Computed values

## GeS2 (germanium disulfide) (No. 122), +2% biaxial strain in the (100) plane
DFT (r2SCAN) results
E_strained − E_unstrained: 3.647 meV/atom
avg. in-plane stress (+ = tension): 1.168 GPa

## zircon-type scandium vanadate, -1.5% biaxial strain in the (110) plane
MACE-MPA-0 (machine-learned potential) results
E_strained − E_unstrained: 3.741 meV/atom
avg. in-plane stress (+ = tension): -3.308 GPa

## AlIn2N2As (No. 156), -2% biaxial strain in the (0001) plane
PET-OMat-S (machine-learned potential) results
E_strained − E_unstrained: 5.860 meV/atom
avg. in-plane stress (+ = tension): -2.607 GPa

## ZnRh3Ca2 (No. 166), +1% uniaxial strain along [0001]
PET-MAD-S 1.6 (machine-learned potential) results
E_strained − E_unstrained: 0.837 meV/atom
uniaxial tensile stress (negative in compression): 1.572 GPa

## AgPt5 (No. 123), +0.8% biaxial strain in the (100) plane
MACE-MPA-0 (machine-learned potential) results
E_strained − E_unstrained: 1.984 meV/atom
avg. in-plane stress (+ = tension): 2.477 GPa

## V (Im-3m), +2.25% uniaxial strain along [111], other dimensions held
MEAM (force field) results
E_strained − E_unstrained: 4.583 meV/atom
uniaxial tensile stress (negative in compression): 4.721 GPa

## GaAgTi (No. 194), +1.5% biaxial strain in the (0001) plane, other dimensions held
SevenNet-0 (machine-learned potential) results
E_strained − E_unstrained: 6.083 meV/atom
avg. in-plane stress (+ = tension): 3.664 GPa

## PbO2 (lead dioxide) (No. 141), +3% biaxial strain in the (100) plane
hybrid DFT (HSE06) results
E_strained − E_unstrained: 17.12 meV/atom
avg. in-plane stress (+ = tension): 5.372 GPa

## Rh4Cr3 (No. 139), -1.5% biaxial strain in the (001) plane
PET-OMat-S (machine-learned potential) results
E_strained − E_unstrained: 6.516 meV/atom
avg. in-plane stress (+ = tension): -5.543 GPa

## NbAs (niobium arsenide) (No. 109), -2.25% uniaxial strain along [110], other dimensions held
DFT-PBEsol results
E_strained − E_unstrained: 11.46 meV/atom
uniaxial tensile stress (negative in compression): -9.859 GPa

## Zr2N2Te (No. 164), +1.5% uniaxial strain along [11-20]
MACE-MPA-0 (machine-learned potential) results
E_strained − E_unstrained: 1.868 meV/atom
uniaxial tensile stress (negative in compression): 2.359 GPa

## ordered BaLaCuSe1.5S1.5 (No. 6), +1.5% biaxial strain in the (001) plane
PET-MAD-S 1.6+D3(BJ) (machine-learned potential) results
E_strained − E_unstrained: 3.741 meV/atom
avg. in-plane stress (+ = tension): 1.426 GPa

## PtIn2GeO6 (R3), +2.4% uniaxial strain along [0001]
DFT (r2SCAN) results
E_strained − E_unstrained: 2.595 meV/atom
uniaxial tensile stress (negative in compression): 2.959 GPa

## Zr2WTi2C5 (R3m), +2% uniaxial strain along [0001]
PET-OMat-S (machine-learned potential) results
E_strained − E_unstrained: 5.363 meV/atom
uniaxial tensile stress (negative in compression): 7.635 GPa

## ilmenite-type ZnGeO3 (R-3), +0.75% shear strain between [0001] and [1-100]
rigid-ion Morse (force field) results
E_strained − E_unstrained: 0.097 meV/atom
shear component of the stress tensor: 0.420 GPa

## stannite Cu2CdSnSe4 (I-42m), +6.75% shear strain between [100] and [001]
PET-MAD-S 1.6 (machine-learned potential) results
E_strained − E_unstrained: 10.40 meV/atom
shear component of the stress tensor: 2.014 GPa